{"formula": "Mn6TeO12", "sg": "No. 148", "case": "transition: Néel", "xc": "HSE06 fit to orders, Monte Carlo", "Néel temperature by the fit to orders in HSE06 [K]": 45}